- Rb2AuGaCl6 (P1): r2SCAN+rVV10 nearest neighbours (Ga–Cl) 2.17 Å, nearest neighbours (Au–Cl) 2.27 Å, nearest neighbours (Rb–Cl) 3.16 Å
- IrY5Zn4 (P4/mmm): DFT-r2SCAN shear modulus 37.6 GPa, Young's modulus 96.7 GPa, Poisson ratio 0.28, density 6.77 g/cm³, hydrostatic bulk modulus 74.7 GPa, universal anisotropy index 0.59
- Al2CuZn6 (C2/m): DFT-r2SCAN interband ε2 (3 eV) 13, interband ε2 (5 eV) 3.1
- NSc2Te (R-3m): DFT-r2SCAN states at the Fermi level per eV per atom of its element (Sc 3d) 1.04, states at the Fermi level per eV per atom of its element (N 2p) 0.078, states at the Fermi level per eV per atom of its element (Te 5s) 0.011, states at the Fermi level per eV per atom of its element (Te 5p) 0.21
- AuOSY (P2221): DFT-r2SCAN electrons per atom (filled shells, Y 4d) 1.3, band centre from the valence band top (filled shells, Y 4d) -3.64 eV, electrons per atom (filled shells, Au 5d) 9.5, band centre from the valence band top (filled shells, Au 5d) -2.95 eV, electrons per atom (filled shells, O 2p) 4.9, band centre from the valence band top (filled shells, O 2p) -3.50 eV
- CsLiS (P4/nmm): r2SCAN+SOC valence spin splitting 0.00 meV, valence spin splitting coefficient α 0.00 eV Å, conduction spin splitting 0.00 meV, conduction spin splitting coefficient α 0.00 eV Å
- open-framework Si (Si24) (Cmcm): DFT-r2SCAN elastic constant (C44) 65.3 GPa, elastic constant (C55) 46.5 GPa, elastic constant (C66) 65.5 GPa
- In5ScSr4 (P4/mmm): DFT-r2SCAN states at the Fermi level 0.52 per eV per atom